Task: estimate the DFT (r2SCAN) result for interstitial H in RuSi (space group Pm-3m) (most stable site, H next to 2 Ru and 2 Si, H taken from H2 gas) (remark: not checked against measurements).
Answer: solution energy (without zero-point energy) 1.91 eV and solution energy (with zero-point energy) 2.00 eV

Task: estimate the harmonic transition-state theory on optB88-vdW//rev-vdW-DF2 result for CuCl* → Cu* + Cl* on Al-terminated θ-CuAl2(001) (remark: the same calculation in rev-vdW-DF2 missed its lab check on barriers; the surface itself rearranges; no saddle, as the path falls straight to the products).
Answer: log10 of the forward rate constant in s⁻¹ (200 °C) 10.8, log10 of the forward rate constant in s⁻¹ (300 °C) 11.1, log10 of the forward rate constant in s⁻¹ (400 °C) 11.3, log10 of the backward rate constant in s⁻¹ (300 °C, per site at unit coverages) 10.5 and log10 of the reaction probability per collision from the gas (300 °C) 0.0

Task: estimate the RPBE//rev-vdW-DF2 result for Ni4N (space group #221) (remark: not checked against measurements).
Answer: energy of formation 0.16 eV per atom

Task: estimate the CCSD(T)//ωB97X-D3(BJ) result for the gas-phase dissociative ionization e⁻ + AlH(NEt2) → AlH⁺ + NEt2 + 2 e⁻ (remark: not checked against measurements).
Answer: thermochemical threshold energy at 0 K 10.74 eV

Q: What does r²SCAN+rVV10 give for an inhibitor layer of hexanethiol (bound by HexSH → C6H13* + S* + ½ H2) on clean (110) facet of Mo (1.54 nm² cell, 0.7 molecules per nm²) (remark: the first product reacted further; this form may be reached only by further steps)?
A: The work function is 4.14 eV.

Q: What does scalar-relativistic Hartree-Fock give for a pair of neutral Cl and Kr atoms in vacuum (lowest electronic state found, relative to the separate atoms) (remark: not checked against measurements)?
A: The interaction energy (1.1 Å apart) is 86.52 eV, the interaction energy (1.2 Å apart) is 58.15 eV, the interaction energy (1.3 Å apart) is 39.65 eV, the interaction energy (1.4 Å apart) is 27.73 eV, the interaction energy (1.5 Å apart) is 20.12 eV and the interaction energy (1.6 Å apart) is 14.80 eV.

Q: What does scalar-relativistic r²SCAN give for an isolated pair of neutral Tc and Pd atoms (lowest electronic state found, positive if the Pd end is positive)?
A: The dipole moment (2.2 Å apart) is -1.02 D.

Task: estimate the LAK with a full core hole on r²SCAN geometries result for an O atom (neighbours Ga at 1.88 Å (which has 5 O), Ga at 2.05 Å (5 O), In at 2.10 Å (5 O), In at 2.37 Å (6 O)) in amorphous ternary oxide containing indium and gallium in a mole ratio of 1 to 1 (defect-free, quenched sample 3, 1 eV broadening, energy scale calibrated to ZnO's measured peak) (remark: not checked against measurements; a learned potential made the glass).
Answer: peak cross-section of the O K-edge absorption (1st of 4 peaks) 1.10 Mb, peak cross-section of the O K-edge absorption (2nd of 4 peaks) 0.70 Mb, peak cross-section of the O K-edge absorption (3rd of 4 peaks) 0.84 Mb and peak cross-section of the O K-edge absorption (4th of 4 peaks) 0.44 Mb

Q: What does DFT (PBEsol) give for interstitial C at the coincidence interface of tetragonal MoSi2(110) with N-terminated wurtzite AlN(000-1) (one solute atom per 0.71 nm², matched at 4:9 surface cells, rotated by 0.1°, AlN strained by -2.8% and -3.1%) (remark: the same calculation in r2SCAN missed its lab check; an idealized interface, with no sites tried inside the AlN; the fracture surfaces are metastable; the conductor would break within itself first; includes a transfer of charge that parted faces wouldn't have)?
A: The Rice-Wang change in the work of separation per solute atom (negative if embrittling) (solute on the AlN fracture surface) is -3.71 eV.

Q: What does ωB97M-V//r²SCAN+rVV10 give for pyrrole adsorbed on fluorinated α-Al2O3(0001), with 15.3 bridging F per nm² (coverage 0.73 per nm², intact) (remark: not checked against measurements)?
A: The adsorption energy (negative if bound) is -0.37 eV.

Q: What does DFT (LDA) give for Mn substituting for Ru at the Σ3 (112)[1-10] symmetric tilt grain boundary in CsCl-type RuAl (4.59 solute atoms per nm²) (remark: the solute changed the boundary's structure)?
A: The magnetic moment of the Mn solute is 2.86 μB.

Task: estimate the RPBE on r²SCAN+rVV10 geometries result for 1T-HfS2 monolayer, free-standing, with one top-side S point vacancy and one Ta atom (remark: not checked against measurements).
Answer: barrier to pass through the sheet from where it lands (from above) 2.21 eV and barrier to pass through the sheet from where it lands (from below) 2.64 eV

Task: estimate the RPBE//r²SCAN+rVV10 result for the reaction SiH3* → SiH2* + H* (decomposition of an adsorbed fragment; the group's H moves to a surface Si atom that is three or more bonds from its site, and its Si atom bonds to a surface Ge atom that is two bonds from its site) at the two atoms of one dimer (Si-SiH3 and Si-H) on otherwise clean Si(001)-2×1 with one Ge atom occupying the closest equivalent top site that is not bonded to the site (2.36 nm² cell) (remark: r2SCAN+rVV10 missed its lab check on barriers; a spin crossing wasn't calculated; a structure isn't fully relaxed).
Answer: activation barrier 1.13 eV and reverse barrier 1.10 eV

Task: estimate the BEEF-vdW on rescaled rev-vdW-DF2 geometries result for Ge substituting for one Si atom at a depth of 3.2 Å in Si-terminated Mo3Si(110) (remark: the same calculation in rev-vdW-DF2 missed its lab check on pure metals).
Answer: substitution energy (Ge taken from solid Ge, Si returned to solid Si) 0.72 eV

Task: estimate the DFT (r2SCAN) result for an O atom (bonded to 3 In and 1 Ga; 2.89 Å from the defect) at an O vacancy holding one H (charge -1; as H on metal; the missing O was bonded to 2 In and 1 Ga; nearest metals In at 1.8 Å, In at 2.2 Å, Ga at 2.9 Å, Ga at 3.2 Å and Ga at 3.2 Å) in amorphous In-Ga oxide (In:Ga = 2:1) (remark: such values missed their lab check; a learned potential made the glass; it may ionize in a larger cell; metals trap two of the electrons, and in HSE06 such forms are almost never as stable as charge +1).
Answer: quadrupole coupling C_Q of ¹⁷O -3.66 MHz and field-gradient asymmetry η 0.22

Task: estimate the DFT (r2SCAN) result for an N dangling bond (backed by two Si) with added H near the interface of SiO2 on Si3N4 (0.4 Å into the amorphous Si3N4 from interface 1) (remark: one site in one model; a lower structure may be missing; not checked against measurements).
Answer: binding energy (positive if bound) relative to a free H atom (charge 0 before and after) 4.93 eV, binding energy (positive if bound) relative to a free H atom (Fermi level at the VBM of amorphous Si3N4) 4.93 eV, binding energy (positive if bound) relative to a free H atom (Fermi level at mid-gap of amorphous Si3N4) 3.41 eV and binding energy (positive if bound) relative to a free H atom (Fermi level at the CBM of amorphous Si3N4) 1.63 eV

Q: What does DD-r²SCAN give for the point defect N_P in zinc-blende InP (space group #216) (in its lowest form at each charge)?
A: The isotropic principal value of the elastic dipole (positive if it expands the crystal) (charge 0) is -11.2 eV.

Task: estimate the harmonic transition-state theory on RPBE//rev-vdW-DF2 result for the reaction CH3CNC* → CH2CNC* + H* on Rh(111).
Answer: log10 of the forward rate constant in s⁻¹ (200 °C) 3.5, log10 of the forward rate constant in s⁻¹ (300 °C) 5.0, log10 of the forward rate constant in s⁻¹ (400 °C) 6.0 and log10 of the backward rate constant in s⁻¹ (300 °C, per site at unit coverages) 7.9

Task: estimate the DFT (LDA) result for a perovskite cell of 4 SrTiO3 units with 1 of its strontium atoms replaced by barium ((001) film clamped to the lattice of SrMoO3, space group Pm, pseudocubic axes a ≤ b) (remark: not checked against measurements; for one orientation of the dopants).
Answer: lattice constant a 3.919 Å, lattice constant b 3.919 Å, lattice constant c 3.850 Å, volume per formula unit 59.13 Å³ and mean bond angle at the anions that join octahedra 173.8 degrees

Task: estimate the DFT (LDA) result for tetragonal (P42/nmc) ZrO2 with Fe on 6.25% of the cation sites and compensating vacancies on 1.56% of the O sites (stress-free, one quasi-random Zr30Fe2O63 cell) (remark: not checked against measurements; the cell is held, and may deform if free).
Answer: mean optical permittivity 5.74

Q: What does r²SCAN + Boltzmann transport with a constant relaxation time give for Lu3TlC (space group #221) (r2SCAN structure) (remark: this method missed its lab check on Hall coefficients for a constant mean free path; its Fermi surface is small, so slight doping could change this greatly)?
A: The ordinary weak-field Hall coefficient at 295 K (negative if electron-like) is -141 ×10⁻¹⁰ m³/C.

Q: What does ωB97M-V//ωB97X-D3(BJ) give for the bimolecular gas-phase exchange Ti(CH3)Cl3 + BH3 → TiHCl3 + BH2CH3 (remark: not checked against measurements; part of the path wasn't followed, so the barrier may be higher)?
A: The transition-state enthalpy at 298 K (relative to the separated reactants, singlet path) is 4.1 kJ/mol.

Task: estimate the hybrid DFT (HSE06) result for the point defect Ta_Ti in tetragonal BaTiO3 (space group #99) (remark: the perfect host is probably unstable at 0 K; a further charge may be stable; this method missed its lab check).
Answer: highest stable charge 1 e and lowest stable charge 0.00 e

Q: What does RPBE give for the bcc W(110) / 1 atomic plane of bcc Mo(110) / bcc W(110) junction (listed from the bottom up, strained by up to 0.4%, close-packed rows parallel) (remark: the same calculation in r2SCAN missed its lab check; an idealized interface)?
A: The work of adhesion (between the Mo and the upper W) is 5.82 J/m².

Task: estimate the hybrid DFT (HSE06) result for a nearest-neighbor H_i–Cl_S pair in sphalerite (ZnS) (in its lowest form at each charge) (remark: not checked against measurements).
Answer: relaxation volume (charge 0) 9.1 Å³, slope of the formation energy with tensile biaxial strain in the (001) plane (charge 0, minimum over orientations) -59 meV/%, slope of the formation energy with tensile biaxial strain in the (001) plane (charge 0, maximum over orientations) 12 meV/%, slope of the formation energy with tensile strain under uniaxial stress along [110] (charge 0, minimum over orientations) -30 meV/% and slope of the formation energy with tensile strain under uniaxial stress along [110] (charge 0, maximum over orientations) 38 meV/%

Q: What does PBE0-D3(BJ)//ωB97X-D3(BJ) give for SnF⁻ formation through loss of neutral NH2 in DEA to gaseous SnF(NH2) (remark: not checked against measurements)?
A: The thermochemical threshold energy at 0 K is 2.10 eV.

Task: estimate the rev-vdW-DF2//r²SCAN+rVV10 result for MoCl5 adsorbed on α-cristobalite SiO2(101) surface with 4.9 Si-H groups per nm² (1.63 nm² cell) (remark: not checked against measurements).
Answer: molecular adsorption energy (negative if bound) -0.40 eV

Task: estimate the hybrid DFT (HSE06) result for Cu on Hf's site in monoclinic HfO2 (space group P21/c) (net spin 2 μB at charge -1 and 1 μB at charge -2, in a metastable form at charge -2) (remark: the spin is unsure; the host also self-traps holes; such values missed their lab check).
Answer: emission width at 0 K (hole capture at charge -2) 0.49 eV

Q: What does DFT (r2SCAN) give for the 13 O atoms (those within 4 Å of the defect) at an O vacancy (charge 0; the missing O was bonded to 4 In; nearest metals In at 1.8 Å, In at 2.0 Å, In at 2.8 Å, In at 2.8 Å and In at 3.7 Å) in amorphous ternary oxide containing indium and zinc in a mole ratio of 5 to 1 (remark: not checked against measurements; a learned potential made the glass; the structure isn't a minimum in HSE06; it may ionize in a larger cell; includes a lasting rearrangement of the glass)?
A: The mean initial-state O 1s binding-energy shift (relative to the same atoms without the defect) is -0.18 eV.

Task: estimate the LC-ωPBE-D3(BJ)/SMD//B3LYP-D4 result for the reaction of Si(NH2)F2-NHSiH3 (SiN cluster model) with liquid water to break the Si-N bond (3 further explicit waters, in pure water, associative path) (remark: this method missed its lab check; in ωB97M-V/SMD it lies below a neighboring minimum, so is no barrier from that side).
Answer: Gibbs energy of the third transition state relative to the separated reactants (2 H transfers, 25 °C) 28.3 kJ/mol

Task: estimate the rev-vdW-DF2 result for decomposition of surface-bound cyclo[C(C(CH2)(CH3))CHCHC(CH3)(O)CHCH] to adsorbed cyclo[C(C(CH)(CH3))CHCHC(CH3)(O)CHCH] and adsorbed H over Ru(10-11) (remark: not checked against measurements).
Answer: reaction energy (each species adsorbed separately) -0.11 eV

Q: What does r²SCAN+rVV10 give for wurtzite ZnO with Li on 25% of the cation sites and Ga on 25% of the cation sites (stress-free, one quasi-random Zn24Li12Ga12O48 cell, single domain) (remark: not checked against measurements)?
A: The piezoelectric constant e33 is 1.31 C/m², the piezoelectric constant e31 is -0.56 C/m², the piezoelectric constant e15 is -0.52 C/m² and the piezoelectric constant e31,f of a clamped film is -1.15 C/m².